First-principles data

compound & system & method & remark & Ge–As nearest-neighbour bond length for charge 0 [Å] & Ge off-site displacement, q = 0 [Å] \\
\hline
cubic boron arsenide & Ge incorporated on the B sublattice & DD-RSH-CAM & this charge state isn't settled & 2.31 & 0.01 \\